* TiSi2 in Cmcm, P trapped at a vacancy of Ti: PBEsol on rescaled r2SCAN geometries (remark: not checked against measurements; the lowest interstitial has a host atom off its site, which may take a high barrier to reach; in the undisturbed crystal it would dissolve less, bind to vacancies more strongly and perhaps move faster) log10 of the vacancies per host atom needed to trap half of the P (100 °C) -41.1, log10 of the vacancies per host atom needed to trap half of the P (400 °C) -22.8, log10 of the vacancies per host atom needed to trap half of the P (800 °C) -14.3
* HfN in Fm-3m, P trapped at a vacancy of Hf: r2SCAN (remark: not checked against measurements; the small cell strains the interstitial, raising its energy) log10 of the vacancies per host atom needed to trap half of the P (100 °C) -33.3, log10 of the vacancies per host atom needed to trap half of the P (400 °C) -18.7, log10 of the vacancies per host atom needed to trap half of the P (800 °C) -12.0